First-principles data

Calculations on C3S2 (Cmce) with r2SCAN+rVV10 yield a density of 1.62 g/cm³, an energy above competing phases of 661 meV/atom and a cohesive energy of 5.20 eV/atom.

With r2SCAN, we obtain for manganese nickel silicide (Mn3NiSi4) (R3) a density of 6.09 g/cm³, an energy above competing phases of 37 meV/atom, a cohesive energy of 4.46 eV/atom and a states at Fermi level of 0.54 per eV per atom.